DFT results

DFT (PBEsol) run on diamond-cubic Ge (space group Fd-3m), (001) surface, 8.5 Å film, hydrogen-capped finished: conduction band minimum below the vacuum level = 3.56 eV
vdW-DF-C09 run on CuPt-ordered In2AsSb (space group R3m), (11-20) surface, 8.8 Å film finished: conduction band minimum below the vacuum level = 3.82 eV
r2SCAN meta-GGA run on t-ZrO₂, (100) face, 9.0-Å-thick slab finished: conduction band minimum below the vacuum level = 1.83 eV; vs measured: ZrO2 (phase not stated): electron affinity 2.5 eV
rev-vdW-DF2 run on orthorhombic PdSeS (space group Pca2₁), (010) face, 5.9-Å-thick slab finished: conduction band minimum below the vacuum level = 4.54 eV
PBEsol+D3(BJ) run on BiSb3Se3Te3, neutral Se vacancy (next to 1 Bi and 5 Sb) in a sheet, 20-atom cell (remark: doubtful) finished: conduction band minimum below the vacuum level = 4.16 eV
DFT-LDA run on Sn₃HfS₄Se₄, freestanding sheet finished: conduction band minimum below the vacuum level = 6.16 eV
DFT (PBE) run on trigonal HgCd₂S₂Te (space group P3m1), (11-20) face, 6.4-Å-thick slab finished: conduction band minimum below the vacuum level = 3.94 eV
DFT-LDA run on cubic CaF₂ (space group Fm-3m), (111) face, 18.8-Å-thick slab finished: conduction band minimum below the vacuum level = 1.67 eV